Calculated properties

When the etch step (*O)2SiF2 + H2O(g) → (*O)SiF2(OH) + *OH (H2O breaking the Si-O back bond; once the site has reacted with 2 HF) on bare α-quartz SiO2(0001), closed by siloxane bridges (surface unit cell of 1.44 nm²) is calculated with transition-state theory on HSE06-D3(BJ)//r2SCAN+rVV10 (remark: r2SCAN+rVV10 missed its lab check on barriers), the log10 of the rate per empty site in s⁻¹ for gas-phase reactant at 1 Torr crossing the barrier at 25 °C is -11.1, the log10 of the rate per empty site in s⁻¹ for gas-phase reactant at 1 Torr crossing the barrier at 250 °C is -5.8, the log10 of the rate per empty site in s⁻¹ for gas-phase reactant at 1 Torr crossing the barrier at 600 °C is -2.8, the log10(k/s⁻¹) from the adsorbed state at 25 °C is -5.5 and the log10(k/s⁻¹) from the adsorbed state at 250 °C is 1.2.